Simulation summary

With MACE-MPA-0 (machine-learned potential), we obtain for In2NbVO8 (I-4) (remark: doubtful: the cell and its end members may not have kept one structure) an energy of mixing from InVO4 and InNbO4 in the I41/a structure of -6.597 meV/atom.